When IrWO₅ (Amm2) is calculated with optB86b-vdW, the electronic DOS in a window of about ±0.4 eV centered on the Fermi energy is 0.296 states/eV per atom.
When Pb substituting for Ag (site 1 of 2) in Ag3Sb (Pmmn) (16.7% Pb) is calculated with PBEsol, the electronic DOS in a window of about ±0.4 eV centered on the Fermi energy is 0.313 states/eV per atom.
We ran PBE on Hf₂Ti₂CN₃ (R3m) and found that its electronic DOS in a window of about ±0.4 eV centered on the Fermi energy is 0.340 states/eV per atom.
We ran AM05 on a neutral Ge antisite on the W site in WTiSiGe (Pmm2) (periodic cell with 32 atoms) and found that its electronic DOS in a window of about ±0.4 eV centered on the Fermi energy is 0.477 states/eV per atom.
When a neutral vacant Mo site in MoCrAl (I4mm) (periodic cell with 27 atoms) is calculated with PBE, the electronic DOS in a window of about ±0.4 eV centered on the Fermi energy is 0.812 states/eV per atom, the total spin moment ms of the cell is 0.012 μ_B and the largest atomic spin magnetic moment is 0.002 μ_B.
We ran r²SCAN+D3(BJ) on a neutral H interstitial in ZrSeTe (P3m1) (27-atom cell) and found that its electronic DOS in a window of about ±0.4 eV centered on the Fermi energy is 0.152 states/eV per atom.
We ran PBE on Mn substituting for V in ZrTi2VC4 (Pmmm) (1 in 4) and found that its electronic DOS in a window of about ±0.4 eV centered on the Fermi energy is 0.304 states/eV per atom, its spin polarization P close to the Fermi level is -4.05 %, its total spin moment ms of the cell is 2.251 μ_B and its largest atomic spin magnetic moment is 2.303 μ_B.
When a Cd-for-vanadium substitution in CrVO₃ (R3c) (1 of 8 replaced) is calculated with r²SCAN+rVV10, the electronic DOS in a window of about ±0.4 eV centered on the Fermi energy is 0.241 states/eV per atom, the spin polarization P close to the Fermi level is -99.94 %, the total spin moment ms of the cell is 11 μ_B and the largest atomic spin magnetic moment is 2.346 μ_B.
We ran LDA on TaNbN (P3m1) and found that its electronic DOS in a window of about ±0.4 eV centered on the Fermi energy is 0.421 states/eV per atom.
When BaCaNb2O6 (P4mm) is calculated with PBE, the electronic DOS in a window of about ±0.4 eV centered on the Fermi energy is 0.259 states/eV per atom.
We ran PBE on a neutral native Ba interstitial in BaPbNb₂O₆ (Fm3̄m) (periodic cell with 30 atoms) and found that its electronic DOS in a window of about ±0.4 eV centered on the Fermi energy is 0.328 states/eV per atom.
We ran r2SCAN on ZrTiGe₂Si₂ (C2) and found that its electronic DOS in a window of about ±0.4 eV centered on the Fermi energy is 0.313 states/eV per atom.
We ran PBE on a B-for-C substitution in Si₃C (P1̄) (1 of 8 replaced) and found that its electronic DOS in a window of about ±0.4 eV centered on the Fermi energy is 0.103 states/eV per atom.
When ZrTiN₂ (R3̄m) is calculated with optB86b-vdW, the electronic DOS in a window of about ±0.4 eV centered on the Fermi energy is 0.397 states/eV per atom.
We ran PBE on a neutral Ru antisite on the W site (site 2 of 2) in W₂RuIrO₈ (Cmm2) (periodic cell with 24 atoms) (remark: doubtful: the average over energy may be far from the value at the Fermi level itself, and can even change the other way) and found that its electronic DOS in a window of about ±0.4 eV centered on the Fermi energy is 0.343 states/eV per atom.
We ran r2SCAN on a neutral C interstitial in molybdenum mononitride (P6₃/mmc) (periodic cell with 32 atoms) and found that its electronic DOS in a window of about ±0.4 eV centered on the Fermi energy is 0.348 states/eV per atom.
When NbV₃O₈ (C222) is calculated with PBEsol, the electronic DOS in a window of about ±0.4 eV centered on the Fermi energy is 0.586 states/eV per atom, the spin polarization P close to the Fermi level is 91.78 % and the largest atomic spin magnetic moment is 1.014 μ_B.
We ran optB88-vdW on Ti₂Ni₂GeSi (Pmn2₁) and found that its electronic DOS in a window of about ±0.4 eV centered on the Fermi energy is 0.531 states/eV per atom.
We ran PBEsol on a neutral Au antisite on the Ag site (next to 8 Ag, 2 Au and 2 Sn) in AuAg₉InSn (P4mm) (periodic cell with 24 atoms) and found that its electronic DOS in a window of about ±0.4 eV centered on the Fermi energy is 0.289 states/eV per atom.
When 9R elemental lithium is calculated with PBE, the electronic DOS in a window of about ±0.4 eV centered on the Fermi energy is 0.454 states/eV per atom.
When a Nb-for-Ti substitution (site 1 of 2) in ScTi₃N₄ (R3̄m) (8.33% Nb doping) is calculated with PBEsol, the electronic DOS in a window of about ±0.4 eV centered on the Fermi energy is 0.351 states/eV per atom.
When a Ga-for-Ge substitution in Pt₂Pd₂GeSi₃ (Pm) (1 of 4 replaced) is calculated with PBEsol, the electronic DOS in a window of about ±0.4 eV centered on the Fermi energy is 0.257 states/eV per atom.
When Co₅Os (R32) is calculated with optB88-vdW, the electronic DOS in a window of about ±0.4 eV centered on the Fermi energy is 1.356 states/eV per atom, the spin polarization P close to the Fermi level is -4.26 % and the largest atomic spin magnetic moment is 1.009 μ_B.
When lithium iron arsenide (P4/nmm) is calculated with PBEsol (remark: doubtful), the electronic DOS in a window of about ±0.4 eV centered on the Fermi energy is 0.608 states/eV per atom.